Calculated properties

crystal  space group  case  method  quadrupole coupling eQVzz/h of ¹⁷O [MHz]  net spin on the atom (in its Voronoi cell) [electrons]
baddeleyite-type HfO2  -  cobalt substitutional on hafnium (CoHf), charge -2, spin 3/2, about C1 symmetry, nucleus: O with 3 Hf at 2.09 to 2.17 Å and 1 Co at 2.29 Å, 2.29 Å from the atom with the most spin  r2SCAN on HSE06 geometries  -0.93  0.026
sapphire (Al2O3)  -  germanium substitutional on aluminum adjacent to a vacant oxygen site (GeAl–VO), charge -2, spin 1/2, about C1 symmetry, nucleus: O with 3 Al at 1.76 to 1.83 Å, 2.64 Å from the atom with the most spin  r2SCAN on HSE06 geometries  2.70  0.064
alpha-quartz SiO2  P3221  C on O's site next to Ge on Si's site, charge 0, spin 1, about C1 symmetry, nucleus: O with 2 Si at 1.61 Å, 3.22 Å from the atom with the most spin  r2SCAN on HSE06 geometries  -5.21  0.015